bare GaSb(110) with adsorbed ethanol, adsorbed as the whole molecule, 0.63 per square nanometre | r²SCAN+rVV10 | shortest adsorbate–surface O–Ga distance: 2.11 Å | largest change in carbon-oxygen bond length on adsorption: 0.027 Å | largest change in oxygen-hydrogen bond length on adsorption: 0.016 Å